Simulation summary

Task: estimate the EV93 result for YSc₂InN₄ (No. 119) (under biaxial strain of -0.8% in the (001) plane).
Answer: computed smallest valence-to-conduction band gap at the same k-point 0.972 eV

Q: What does r2SCAN+rVV10 give for ordered HfSSe₀.₅Te₀.₅ (No. 156) (at the lattice parameters of Ti₂S₂SeTe)?
A: The softest optical mode frequency at q = 0 (negative if unstable) is 31.51 cm⁻¹.